[DFT-r2SCAN] cubic potassium hexafluorotitanate(IV) (Fm-3m, #225): median energy of the optical transitions = 11.88 eV
[MN15-L] RbK2OCl (P4/mbm): median energy of the optical transitions = 6.535 eV
[DFT-PBEsol] tetragonal CaBiO2I (I4mm, #107): median energy of the optical transitions = 5.645 eV
[DD-RSH-CAM] Mg2AlNbO6 (Fm-3m): median energy of the optical transitions = 10.36 eV
[DFT-r2SCAN] tetragonal LiCa2NS (P4/mmm, #123): median energy of the optical transitions = 5.820 eV
[G0W0+BSE] Rb2NaScCl6 (Fm-3m), on the lattice of Rb2NaAlCl6: median energy of the optical transitions = 11.28 eV
[DFT-PBEsol] trigonal KYS2 (P-3m1, #164), lattice fixed to that of KBiS2: median energy of the optical transitions = 5.845 eV
[TASK] cubic LaSeCl (F-43m, #216): median energy of the optical transitions = 7.332 eV
[DFT-r2SCAN] tetragonal sodium niobium oxide (P4mm, #99): median energy of the optical transitions = 6.101 eV
[AK13] SrHgF4 (P4/mmm): median energy of the optical transitions = 12.81 eV
[DFT-r2SCAN] BaHgF4 (P4/mmm): median energy of the optical transitions = 11.75 eV
[MS0] cubic Rb2KIrO6 (Fm-3m, #225): median energy of the optical transitions = 2.057 eV
[DFT-r2SCAN] hexagonal CsBC (P63/mmc, #194): median energy of the optical transitions = 2.634 eV
[DFT-PBEsol] Sr2HfS4 (I4/mmm), on the lattice of Ba2HfS4: median energy of the optical transitions = 4.340 eV
[HSE06+BSE] hexagonal LiSrP (P63/mmc, #194), lattice fixed to that of LiSrAs: median energy of the optical transitions = 3.539 eV
[mBJ] tetragonal RbCs2OCl (P4/mbm, #127): median energy of the optical transitions = 12.88 eV
[DFT-r2SCAN] rhombohedral NaCuAl2O4 (R-3m, #166), superlattice with a 1 + 1 repeat: median energy of the optical transitions = 11.03 eV
[r2SCAN+rVV10] hexagonal NaAgF2 (P63/mmc, #194): median energy of the optical transitions = 9.676 eV
[DFT-PBEsol] rhombohedral NaAgGa2O4 (R-3m, #166), superlattice with a 1 + 1 repeat: median energy of the optical transitions = 5.259 eV
[DFT-PBEsol] cubic RbLiO (F-43m, #216): median energy of the optical transitions = 6.267 eV
[CAM-B3LYP] monoclinic Sc3RbCu2O6 (C2/m, #12): median energy of the optical transitions = 12.28 eV
[DFT-PBEsol] tetragonal KBaSb (P4/nmm, #129): median energy of the optical transitions = 2.874 eV